{"formula": "LiRuSi", "sg": "P4/nmm", "xc": "DFT-r2SCAN", "magnetic moment per atom [μB per atom]": 0.00}
{"formula": "ScNbO3", "sg": "R32", "xc": "DFT-r2SCAN", "magnetic moment per atom [μB per atom]": 0.00}
{"formula": "KNbSiO5", "sg": "P-3m1", "xc": "DFT-r2SCAN", "magnetic moment per atom [μB per atom]": 0.00}
{"formula": "Tl2CdGeTe4", "sg": "I-42m", "xc": "DFT-r2SCAN", "magnetic moment per atom [μB per atom]": 0.00}
{"formula": "LaCl2F", "sg": "P63/mmc", "xc": "optB86b-vdW", "magnetic moment per atom [μB per atom]": 0.00}
{"formula": "ZrO2", "sg": "P4/n", "xc": "r2SCAN+rVV10", "magnetic moment per atom [μB per atom]": 0.00}
{"formula": "HfNbC2", "sg": "R-3m", "xc": "DFT-r2SCAN", "magnetic moment per atom [μB per atom]": 0.00}
{"formula": "Na3AgCdOF4", "sg": "P4mm", "xc": "DFT-r2SCAN", "magnetic moment per atom [μB per atom]": 0.00}
{"formula": "Co2Al2Si", "sg": "P-3m1", "xc": "DFT-r2SCAN", "magnetic moment per atom [μB per atom]": 0.00}
{"formula": "Mn2PN3", "sg": "Cmc21", "xc": "DFT-r2SCAN", "magnetic moment per atom [μB per atom]": 0.00}
{"formula": "MoN", "sg": "Pnma", "xc": "DFT-PBEsol", "magnetic moment per atom [μB per atom]": 0.00}
{"formula": "Ti2Cd", "sg": "I4/mmm", "xc": "DFT-PBE", "magnetic moment per atom [μB per atom]": 0.00}
{"formula": "TeO2", "sg": "P42/mbc", "xc": "DFT-HSE06", "magnetic moment per atom [μB per atom]": 0.00}
{"formula": "Ti3Nb2BSb3", "sg": "P63/mcm", "xc": "DFT-r2SCAN", "magnetic moment per atom [μB per atom]": 0.00}
{"formula": "Si2O3F2", "sg": "Fdd2", "xc": "DFT-r2SCAN", "magnetic moment per atom [μB per atom]": 0.00}
{"formula": "ThMn12B6", "sg": "C2/m", "xc": "DFT-r2SCAN", "remark": "the magnetic order is undecided", "magnetic moment per atom [μB per atom]": 0.00}